Computed values

## MnFe2Ni9 (P-3m1), +4.5% biaxial strain in the (0001) plane
PET-OMat-S (machine-learned potential) results
cell volume per atom: 11.8 Å³ per atom

## β-tin Si (I41/amd)
PBE results
density of electronic states g(E) within roughly 0.2 eV on either side of the Fermi level: 0.345 states/eV per atom
mean Fermi speed: 12.69 10⁵ m/s